DFT results

revPBE predicts that the BaCaGa₄P₄(112̄0) surface [P3̄m1, #164] (3.9-Å-thick slab) has an E_vac − E_CBM of 2.12 eV.
DFT-PBEsol gives the monoclinic GaAlO₃(100) surface [C2/m, #12] (11.7-Å-thick slab) an E_vac − E_CBM of 3.71 eV.
HSE06@PBE predicts that the ZnSiN₂(112̄0) surface [R3m, #160] (6.1-Å-thick slab) has an E_vac − E_CBM of 3.72 eV.
PBEsol+D3(BJ) gives the (11-20) surface of In2NAs [P3m1] (7.7 Å film) an E_vac − E_CBM of 4.55 eV.
DFT-PBE predicts that the TlGaSe₂(100) surface [I4/mcm, #140] (15.6-Å-thick slab) has an E_vac − E_CBM of 4.90 eV.
DFT-PBE gives the (11-20) surface of Mg2CdZn2S5 [R3m] (5.9 Å film) an E_vac − E_CBM of 3.41 eV.
DFT-r2SCAN gives the (100) surface of Sn2SiGe3 [Imm2] (8.3 Å film, hydrogen-capped) an E_vac − E_CBM of 3.84 eV.
DFT-r2SCAN gives the zinc blende HgSe(110) surface (6.5-Å-thick slab) an E_vac − E_CBM of 4.59 eV.
DFT-HSE06 gives the PbSi₂C₃(100) surface [Imm2, #44] (9.8-Å-thick slab) an E_vac − E_CBM of 4.59 eV.
DFT (LDA) gives the (100) surface of SnSiO4 [Pmn21] (7.4 Å film) an E_vac − E_CBM of 6.22 eV.
DFT-PBEsol predicts that the (100) surface of SiO2 [P21] (4.3 Å film) has an E_vac − E_CBM of 2.89 eV. Experiment gives SiO2 (amorphous) an electron affinity of 0.9 eV (298 K).
DFT-HSE06 predicts that the (101) surface of ZrO2 [P42/nmc] (11.8 Å film) has an E_vac − E_CBM of 2.47 eV. When ZrO2 (phase not stated) is measured, the electron affinity is 2.5 eV.